Task: estimate the r²SCAN result for monoclinic Nb4Pt (space group C2/m, #12).
Answer: volume 17.2 Å³/atom

Task: estimate the HSE06 with spin-orbit coupling result for BiScS3 (space group R3c).
Answer: excess of the least direct gap over the band gap by HSE06 with spin-orbit coupling 0.04 eV and narrowing of HSE06's band gap by spin-orbit coupling 0.82 eV

Task: estimate the r2SCAN+DMFT at 600 K with a fixed double counting result for orthorhombic NiVTe2 (space group Pmna, #53) (double counting: fixed, kelvin: 600).
Answer: magnetic ions' share of the states at the poorer edge of the gap by DMFT, taken as 0 if there is no gap or a wide band sets it 0.00 %

Q: What does r²SCAN give for tetragonal NaLi3SiO4 (space group I4/m, #87)?
A: The energy of formation is -2.50 eV/atom.

Task: estimate the the study of a defect (r2SCAN+rVV10, against HSE06's band edges) result for Sn_Te in tetragonal ordered Cd0.75Zn0.25Te (space group I-42m, #121).
Answer: defect's formation energy in mid-gap, under the growth that favours it 2.03 eV and defect's formation energy in mid-gap on its cheapest site, under the growth that favours it 2.03 eV

Task: estimate the r²SCAN result for hexagonal Ba2CuZn(0001) surface (space group P6_3/mmc, #194).
Answer: adsorption energy of whole N2 in r2SCAN -0.48 eV

Task: estimate the r²SCAN result for orthorhombic TiAs4O12 (space group Pbcn, #60).
Answer: density 3.31 g/cm³, energy above competing phases 76 meV/atom and cohesive energy 4.49 eV/atom

Task: estimate the a fit to the RPA's screening (on r2SCAN's bands) result for CuCdGaS3 (space group Cm).
Answer: inverse range of the screening 1.26 Å⁻¹

Task: estimate the r²SCAN result for triclinic Al7CrRu8O32 (space group P-1, #2).
Answer: volume 9.8 Å³/atom

Q: What does r²SCAN give for tetragonal Fe4CoSi (space group P4/mmm, #123)?
A: The density is 7.70 g/cm³, the energy above competing phases is 69 meV/atom, the cohesive energy is 4.84 eV/atom and the states at Fermi level is 0.52 per eV per atom.

Task: estimate the HSE result for orthorhombic CuAlTeSe (space group I2_12_12_1, #24).
Answer: calculated band gap 1.83 eV

Task: estimate the GGA-PBEsol result for hexagonal LaMgPd (space group P-62m, #189).
Answer: volume 23.1 Å³/atom

Q: What does r²SCAN give for orthorhombic Ag7CdCr8Hf8S32(1 1 1) surface (space group Fmm2, #42)?
A: The surface energy is 0.72 J/m2.

Task: estimate the r²SCAN result for the (031) surface of HfTiRe (space group Imma).
Answer: work function 3.48 eV

Task: estimate the r²SCAN result for rhombohedral Ca3MoO6 (space group R-3, #148).
Answer: volume 13.8 Å³/atom

Q: What does r2SCAN+rVV10 give for rock-salt lead monoselenide (space group Fm-3m, #225)?
A: The density is 8.20 g/cm³, the energy above competing phases is -357 meV/atom and the cohesive energy is 3.55 eV/atom.
When it is measured, the density is 8.27 g/cm³ (theoretical (fully dense) density) and the cohesive energy is 523 kJ/mol (heats of formation).

Q: What does r2SCAN+rVV10 give for Sc2Ge2O7 (space group P21/m)?
A: The bulk modulus is 116 GPa.

Task: estimate the r2SCAN+rVV10, against HSE06's band edges result for Bi on Se's site in WMo3Se8 (space group P-6m2).
Answer: defect's donor level, below the conduction-band bottom 1.25 eV, defect's acceptor level, above the valence-band top 0.31 eV and defect's deepest level, from the nearer band edge 0.31 eV

Task: estimate the r²SCAN result for BaMn2Ge2 (space group I4/mmm).
Answer: bulk modulus 57 GPa

Task: estimate the r2SCANh result for monoclinic ScGa7Al24N32 (space group Cm, #8).
Answer: energy of formation -1.44 eV/atom

Q: What does r²SCAN give for HfTaN (space group P4/nmm) (no spin)?
A: The density is 14.69 g/cm³, the cohesive energy is 7.60 eV/atom and the states at Fermi level is 0.444 per eV per atom.

Task: estimate the r²SCAN result for rhombohedral Mg2GaSbO6(0001) surface (space group R3, #146).
Answer: surface energy 1.10 J/m2

Q: What does HSE give for melilite-type dibarium magnesium disilicate?
A: The net moment is 0.00 μB/atom.

Task: estimate the r²SCAN result for tetragonal Ba2CuIrO6 (space group I4/m, #87).
Answer: calculated band gap 0.54 eV

Q: What does RPBE give for monoclinic Mg2ZnTe3(0 1 0) surface (space group Cc, #9)?
A: The adsorption energy of H by RPBE is 1.64 eV.

Task: estimate the r2SCAN+U, scaled to measurement result for trigonal SrMg2Cl6 (space group P-31m, #162).
Answer: energy of Mn²⁺'s emission from r2SCAN+U 1.99 eV

Task: estimate the r2SCAN+rVV10 result for cubic Ti8ON7 (space group Fm-3m, #225).
Answer: energy of formation -2.13 eV/atom

Task: estimate the r²SCAN result for Ba2U2O7 (space group Imma).
Answer: bulk modulus 112 GPa

Task: estimate the r²SCAN result for tetragonal CeCoSi (space group P4/nmm, #129).
Answer: spin polarisation of the current, negative for the minority spin -34 %, lowest plasma frequency of any direction 2.28 eV, highest plasma frequency of any direction 3.29 eV, resistivity times mean free path 17.2 10⁻¹⁶ Ω m², resistivity times mean free path, along the best axis 14.2 10⁻¹⁶ Ω m² and resistivity times mean free path, along the worst axis 29.8 10⁻¹⁶ Ω m²

Q: What does r²SCAN give for BaLaAuS3 (space group Cmcm)?
A: The energy of formation is -1.88 eV/atom.

Q: What does r²SCAN give for monoclinic Y5Te2 (space group C2/c, #15)?
A: The density is 5.33 g/cm³, the energy above competing phases is 93 meV/atom and the cohesive energy is 4.40 eV/atom.

Q: What does r2SCAN+rVV10 give for SnBi2Se (space group R-3m)?
A: The density is 8.70 g/cm³, the energy above competing phases is 180 meV/atom, the cohesive energy is 2.87 eV/atom and the states at Fermi level is 0.07 per eV per atom.